[PET-OMat-S (machine-learned potential)] GeSi3C3Sn (P3m1) (remark: without LO-TO splitting): ω_max(Γ) = 787 cm-1
[r2SCAN+D3(BJ)] SnPtS2Se2 (P3m1), As substituting for Se (site 1 of 4), 1 in 12: lattice parameter a = 3.696 angstrom, cell length c = 22.59 angstrom, mean distance between the dopant and its 3 nearest neighbours = 2.441 angstrom, volume change per atom = -1.219 %
[DFT-r2SCAN] BaAgCuO2 (C2/c): volume = 17.5 A^3/atom
[r2SCAN+rVV10] hexagonal NiS, (11-20) surface, 8.5-Å-thick slab: density of states within about 0.4 eV of the Fermi energy = 0.730 states/eV per atom
[DFT (LDA)] perovskite RbMnF3 (Pm-3m), neutral H at an interstitial site (H_i), 30-atom host supercell: calculated maximum gap around the Fermi energy = 1.055 eV, calculated highest occupied to lowest unoccupied eigenvalue gap = 1.055 eV
[DFT-PBE] BiSb3PO4Cl (Cm) (remark: doubtful: the cell and its end members may not have kept one structure): formation energy referenced to the C2/m phases of Bi4PO4Cl and Sb4PO4Cl = -17.85 meV per atom
[DFT (LDA)] WSiGe (Pmmn), (010) surface, 16.1-Å-thick slab: calculated band-gap energy = 0.00 eV
[PBE+D3(BJ)] Ag4Al3GaO4Se4 (R3m): volume = 16.8 A^3/atom
[PBE+D3(BJ)] alpha-CsCl, (110) surface, 11.5-Å-thick slab: electron affinity (EA) = 0.96 eV
[DFT-r2SCAN] TaWMoSi6 (Fmm2), (100) surface, 4.6-Å-thick slab: density of states within about 0.2 eV of the Fermi energy = 0.548 states/eV per atom
[DFT-PBE] Cu2FeGeS4 (I-42m) (remark: not the ground state): lattice parameter a = 5.332 angstrom, cell length c = 10.57 angstrom [expt.: a = 5.335 Å (tetragonal)]
[HSE06@PBE] CaFCl (P63/mmc), (11-20) surface, 7.8-Å-thick slab: calculated minimum direct energy gap = 6.848 eV
[DFT-PBE] MgCdSSe (P3m1), (11-20) surface, 8.4-Å-thick slab: surface energy per unit area = 0.33 J m-2
[DFT-r2SCAN] Na4MgTe2Cl2 (I4/mmm), (100) surface, 5.9-Å-thick slab: IP = 4.93 eV
[DFT (LDA)] Al2ZrO5 (Cmcm): harmonic mean of the directional hole effective masses = 1.114 m0
[vdW-DF-C09] MnGaAlSe4 (R3m), sheet, 1 layer: magnetic moment = 0.62 Bohr magnetons per atom